DFT results

When the gas-phase dissociative electron attachment e⁻ + BCpMe2 → BCpMe + CH3⁻ is calculated with r²SCAN-D4//ωB97X-D3(BJ) (remark: not checked against measurements), the thermodynamic energy threshold E_thr at 0 K is 3.84 eV.